PET-MAD-S 1.6 (machine-learned potential) run on Os4Sb4Te3S in P1 finished: bulk modulus K = 125 GPa
mTASK run on B3As2Sb in #119 finished: computed widest band gap in the vicinity of the Fermi level = 1.218 eV, computed occupied-unoccupied gap = 1.218 eV
r2SCAN+D3(BJ) run on zirconium titanium molybdenum nitride (Zr2Ti4MoN7) in #2, Vac(N)⁰ center (next to 1 Mo, 4 Ti and 1 Zr), supercell size: 42 atoms (remark: doubtful: the cells may differ in a second way, such as a distortion that only some of them made, so their differences needn't come from the stated change) finished: average DOS within approximately ±0.4 eV of the Fermi level = 0.390 states/eV per atom
GGA-PBEsol run on La2RhCo3As4 in C222 finished: average DOS within approximately ±0.4 eV of the Fermi level = 0.623 states/eV per atom, DOS spin polarization near EF = 4.89 %, maximum local spin moment = 0.719 Bohr magnetons
r²SCAN run on titanium monotelluride in #129, Vac(Te)⁰ center, supercell size: 32 atoms finished: average DOS within approximately ±0.4 eV of the Fermi level = 0.713 states/eV per atom
r²SCAN run on Ca-Zn compound CaZn in #166 finished: average DOS within approximately ±0.2 eV of the Fermi level = 0.714 states/eV per atom, mean Fermi velocity ⟨vF⟩ = 5.247 10⁵ m/s
HISS run on Nd-Ni-Al compound Nd2Ni2Al in #71 finished: computed bandgap = 0.00 eV
PET-OMat-S (machine-learned potential) run on Sr-Au-Ga compound SrAu2Ga2 in #129, Vac(Au)⁰ center (4-fold site), 30-atom cell, μi = μi(pure element) finished: energy of formation = 0.94 eV